gaseous SiH2(NMe2), name: (dimethylamido)dihydridosilicon / binary-encounter-Bethe (BEB) theory on G0W0 levels//ωB97X-D3(BJ) (remark: not checked against measurements) / total electron impact ionisation cross-section at 50 eV 12.4 Å² / total electron impact ionisation cross-section at 70 eV 12.9 Å² / total electron impact ionisation cross-section at 100 eV 12.3 Å² / total electron impact ionisation cross-section at 200 eV 9.47 Å² / total electron impact ionisation cross-section at 500 eV 5.43 Å² / total electron impact ionisation cross-section at 1000 eV 3.26 Å²
monoclinic hafnium(IV) oxide, Sc-vacancy pair ($\mathrm{Sc_{Hf}}$–$\mathrm{V_{O}}$), charge 0, spin 1/2, on the O site with 3 Hf at a mean 2.08 Å, about C1 symmetry, nucleus: Hf with 6 O at 2.04 to 2.22 Å, 3.43 Å from the atom with the most spin / HSE06 hybrid DFT (remark: hardly checked against measurements for such a metal; the orbital term is left out, and may be large; the isotropic part lacks core polarization) / isotropic hyperfine coupling constant of ¹⁷⁷Hf 83.4 MHz / ¹⁷⁷Hf anisotropic hyperfine parameter b (A∥ = a + 2b) 9.77 MHz
Si$_2$H$_6$* + Br* → SiH$_3$SiH$_2$* + HBr* step on Si-terminated NbSi$_2$(10-12) bearing a Br precoverage of 6.5 atoms per nm², simulation cell of 1.53 nm² in the surface plane / RPBE//rev-vdW-DF2 (remark: not checked against measurements; the surface itself rearranges; an adsorbed state may be short-lived; the layer rearranges into a higher form than its reference, and a lower one may exist) / reaction energy relative to isolated adsorbed species, without coadsorbate interactions 0.40 eV
alpha-Al2O3 in R-3c, Hf on Al's site next to La on Al's site, in its lowest form at each charge / r2SCAN meta-GGA (remark: not checked against measurements) / relaxation volume of the defect with charge 0 30.4 Å³
AlH(CH$_3$)$_2$/I-covered γ-TiAl(110) (Al-terminated, 7.3 I/nm²), simulation cell of 1.37 nm² in the surface plane / optB88-vdW//rev-vdW-DF2 (remark: the same calculation in rev-vdW-DF2 missed its lab check on clean surfaces; the surface itself rearranges; the layer rearranges into a lower form than its reference; an adsorbed state may be short-lived; the layer has a lower arrangement that the search missed; the search may have missed a lower arrangement of the layer; may include a further rebuilding of the surface) / E$_{ads}$ (negative if bound) -1.14 eV
non-crystalline Ga-Zn oxide of metal composition Ga:Zn = 5:1, Ga atom (neighbours O at 1.87, 1.87 and 1.95 Å; H at 1.57 Å; nearest metal Ga at 3.01 Å; 1.57 Å from the defect) at an O vacancy holding two H (charge +2; as one H on metal and a hydroxyl; the missing O was bonded to 2 Ga and 1 Zn; nearest metals Ga at 1.8 Å, Ga at 2.1 Å, Zn at 2.5 Å, Ga at 2.9 Å and Ga at 3.1 Å) / r2SCAN meta-GGA (remark: not checked against measurements; a learned potential made the glass; without the cell's charged background, about 0.2 eV higher per unit of positive charge; with the core hole its sign may differ) / ΔE$_B$(Ga 1s, initial state) with respect to the pristine-film Ga average 0.65 eV / initial-state contribution to the Ga 1s binding energy shift, referenced to the same atom with no defect present 0.26 eV
hydroxylated monoclinic ZrO$_2$ (-111) facet with 4.5 μ-OH groups per nm², surface Zr atom (bonded to 7 O, and to O of the adsorbate; 1.7 Å below the adsorbate-free surface's top heavy atom) beside adsorbed atomic O, θ = 0.75 nm⁻² / r2SCAN on r2SCAN+rVV10 geometries (remark: a bond of the surface opens) / Zr Bader charge (ground state) 2.63 e / Bader charge on core-ionised Zr, counting the hole's positive charge 2.67 e
rock salt magnesium monoxide, Hg incorporated on the Mg sublattice ($\mathrm{Hg_{Mg}}$), spin magnetic moments of 1 and 0 μB in charge states -1 and -2, respectively / r2SCAN meta-GGA (remark: such values missed their lab check) / lattice relaxation energy in charge state -1, starting from the relaxed structure of charge state -2 1.10 eV / Huang-Rhys parameter for charge state -1, from the relaxed geometry of charge state -2 16 / accepting-mode phonon energy ħΩ for charge state -1, along the -1/-2 configuration coordinate 63 meV / lattice relaxation energy in charge state -2, starting from the relaxed structure of charge state -1 1.01 eV / Huang-Rhys parameter for charge state -2, from the relaxed geometry of charge state -1 14 / accepting-mode phonon energy ħΩ for charge state -2, along the -1/-2 configuration coordinate 63 meV
Sc,P co-doped antipolar orthorhombic Pbca Hf$_{0.5}$Zr$_{0.5}$O$_2$ with 9.38% Sc and 9.38% P on the cation sites, zero pressure, one Hf$_{13}$Zr$_{13}$Sc$_3$P$_3$O$_{64}$ SQS / r2SCAN+rVV10 / cell volume divided by the number of cation sites 33.09 Å³
the gas-phase protolysis Zr(NH2)Cl3 + NH3 → Zr(NH2)2Cl2 + HCl / ωB97X-D3(BJ) / entropy change of the reaction at 298 K and 1 bar -15.3 J/(mol K) / vibrational zero-point term in Δ$_r$H -10.1 kJ mol⁻¹
CdF$_2$(111), reaction CdCl2* → Cd vacancy + CdCl2(g) at a top Cd atom (originally bonded to 7 F), lateral cell area of 1.50 nm² / HSE06-D3(BJ)//r2SCAN+rVV10 (remark: not checked against measurements) / etch product desorption energy 4.15 eV
Cu(110) (clean surface), ordered monolayer of the thiol C4H10S (R-SH → RS* + ½ H2, R = butyl) / BEEF-vdW on rev-vdW-DF2 geometries (remark: this kind of calculation missed its lab check; without the metal adatoms that real thiolates bind) / molecular areal density of lowest energy per molecule (candidates 3.72, 4.46 and 5.58) 4.46 molecules/nm²